Computed values

At the r²SCAN level, F diffusion along the coincidence interface of Mo(110) with Ti-terminated TiN(111) (matched at 14:13 surface cells, rotated by 0.8°, TiN strained by 0.2% and -2.7%) (remark: this method missed its lab check; an idealized interface) shows a migration barrier of the interstitial F (along [-111]) of 1.39 eV and a migration barrier of the interstitial F (along [1-12]) of 1.39 eV.